When substitutional indium on an ruthenium site in a-Ru50Zr50 (site-averaged) is calculated with r2SCAN (remark: not checked against measurements; a learned potential made the glass; some hops differ from the host atom's; sites were chosen for an easy hop of the host's atom), the attractive interaction energy with a neighbouring Ru vacancy (negative if repulsive) is 0.00 eV.
When substitutional titanium on an ruthenium site in a-Ru72B28 (site-averaged) is calculated with PBEsol on r2SCAN geometries (remark: not checked against measurements; a learned potential made the glass; some hops differ from the host atom's; only 1 site gave a value; sites were chosen for an easy hop of the host's atom), the attractive interaction energy with a neighbouring Ru vacancy (negative if repulsive) is -0.02 eV.